bcc tungsten, vacancy-assisted diffusion of substitutional Au on W sites, path: the lowest for long-range travel | GGA-PBEsol (remark: this method missed its lab check) | migration barrier at a hydrostatic volumetric strain of -1.5% 1.872 eV | migration barrier at a hydrostatic volumetric strain of +1.5% 1.814 eV | diffusion barrier with -2% equibiaxial strain applied in the (110) plane (most favourable orientation) 1.752 eV | diffusion barrier with +2% equibiaxial strain applied in the (110) plane (most favourable orientation) 1.743 eV | migration energy at -1% strain under uniaxial stress along [100], most favorable orientation 1.830 eV | migration energy at +1% strain under uniaxial stress along [100], most favorable orientation 1.820 eV
rhombohedral lanthanum aluminate, interstitial Br diffusion, path: the lowest for long-range travel, charge +1 | r²SCAN (remark: rough, as the host's stress is far from linear; a rival form or path lies close; an unconfirmed saddle; depends on the cell's size; not checked against measurements) | migration barrier at a hydrostatic volumetric strain of -1.5% 1.563 eV | migration barrier at a hydrostatic volumetric strain of +1.5% 1.570 eV | activation energy for migration under +2% biaxial strain in the (001) plane 1.813 eV | migration energy at -1% strain under uniaxial stress along [100], most favorable orientation 1.580 eV
zinc-blende ZnS (F$\bar{4}$3m, no. 216), interstitial In diffusion, path: the lowest for long-range travel, charge +1 | r²SCAN (remark: a rival form or path lies close; not checked against measurements) | migration barrier at a hydrostatic volumetric strain of -1.5% 0.424 eV | migration barrier at a hydrostatic volumetric strain of +1.5% 0.356 eV | diffusion barrier with -2% equibiaxial strain applied in the (001) plane (most favourable orientation) 0.395 eV | diffusion barrier with +2% equibiaxial strain applied in the (001) plane (most favourable orientation) 0.338 eV | migration energy at -1% strain under uniaxial stress along [110], most favorable orientation 0.366 eV | migration energy at +1% strain under uniaxial stress along [110], most favorable orientation 0.347 eV
alpha-quartz germanium dioxide, interstitial Pd diffusion, path: the lowest for long-range travel along one line, charge 0 | r²SCAN (remark: a rival form or path lies close; not checked against measurements) | migration barrier at a hydrostatic volumetric strain of -1.5% 0.443 eV | migration barrier at a hydrostatic volumetric strain of +1.5% 0.433 eV | activation energy for migration under -2% biaxial strain in the (001) plane 0.467 eV | activation energy for migration under +2% biaxial strain in the (001) plane 0.411 eV | migration energy at -1% strain under uniaxial stress along [100], most favorable orientation 0.431 eV | migration energy at +1% strain under uniaxial stress along [100], most favorable orientation 0.405 eV
zinc-blende GaAs (F-43m), Se migration by the vacancy mechanism, path: the lowest for long-range travel, on As's site, paired with a vacancy of As, charge +2 | r²SCAN (remark: the pair may not be bound; a rival form or path lies close; this method missed its lab check) | migration barrier at a hydrostatic volumetric strain of -1.5% 2.330 eV | migration barrier at a hydrostatic volumetric strain of +1.5% 2.202 eV | diffusion barrier with -2% equibiaxial strain applied in the (001) plane (most favourable orientation) 2.075 eV | diffusion barrier with +2% equibiaxial strain applied in the (001) plane (most favourable orientation) 2.027 eV | migration energy at -1% strain under uniaxial stress along [110], most favorable orientation 2.280 eV | migration energy at +1% strain under uniaxial stress along [110], most favorable orientation 2.185 eV
hafnium silicate (I4$_1$/amd, no. 141), interstitial Au diffusion, path: the lowest for long-range travel along one line, charge +1 | r²SCAN (remark: not checked against measurements) | migration barrier at a hydrostatic volumetric strain of -1.5% 0.188 eV | migration barrier at a hydrostatic volumetric strain of +1.5% 0.194 eV | activation energy for migration under -2% biaxial strain in the (001) plane 0.206 eV | activation energy for migration under +2% biaxial strain in the (001) plane 0.147 eV | migration energy at -1% strain under uniaxial stress along [100], most favorable orientation 0.230 eV | migration energy at +1% strain under uniaxial stress along [100], most favorable orientation 0.216 eV
wurtzite beryllium oxide (P6$_3$mc, no. 186), interstitial Br diffusion, path: the lowest for long-range travel within one plane, charge +1 | r²SCAN (remark: a rival form or path lies close; not checked against measurements) | migration barrier at a hydrostatic volumetric strain of -1.5% 2.107 eV | migration barrier at a hydrostatic volumetric strain of +1.5% 2.135 eV | activation energy for migration under -2% biaxial strain in the (001) plane 2.157 eV | activation energy for migration under +2% biaxial strain in the (001) plane 2.091 eV | migration energy at -1% strain under uniaxial stress along [100], most favorable orientation 2.170 eV | migration energy at +1% strain under uniaxial stress along [100], most favorable orientation 2.099 eV
boron nitride (F$\bar{4}$3m, no. 216), interstitial Ga diffusion, path: the lowest for long-range travel, charge +1 | r²SCAN (remark: a rival form or path lies close; not checked against measurements) | migration barrier at a hydrostatic volumetric strain of -1.5% 5.425 eV | migration barrier at a hydrostatic volumetric strain of +1.5% 5.410 eV | diffusion barrier with -2% equibiaxial strain applied in the (001) plane (most favourable orientation) 5.731 eV | diffusion barrier with +2% equibiaxial strain applied in the (001) plane (most favourable orientation) 5.563 eV | migration energy at -1% strain under uniaxial stress along [110], most favorable orientation 5.310 eV | migration energy at +1% strain under uniaxial stress along [110], most favorable orientation 5.241 eV